formula, space group, case, theory, EA [eV], expt.
Al1 As3 Ga2, "Imm2, No. 44", "(0 1 0) facet, film 18.1 angstroms in thickness", PBE0@PBE, 3.6, -
Cd2SeTe, R3m, "(11-20) surface, 6.8 Å film", HSE06@PBE, 3.9, -
Ge1 O4 Si1, "C222₁, No. 20", "(1 1 0) facet, film 14.9 angstroms in thickness", rSCAN, 3.8, -
Ta₂O₅ (tantalum pentoxide), "Cmmm, No. 65", "(1 1 0) facet, film 14.9 angstroms in thickness", optB88-vdW, 4.3, Ta2O5 (phase not stated): electron affinity = 3.2 eV
hexagonal-diamond germanium, "P6₃/mmc, No. 194", "(112̄0) facet, H-terminated 10.0 Å slab", SCAN, 3.3, -
Hf1 S4 Sn1, "Imma, No. 74", "(1 1 0) facet, film 7.7 angstroms in thickness", PBEsol, 5.3, -
Sc4 Se1 Te5, "Cm, No. 8", "free-standing 2D crystal, 1L", rVV10, 4.9, -
HfSiO4, Cmmm, "(010) surface, 13.0 Å film", r2SCANh, 5.1, -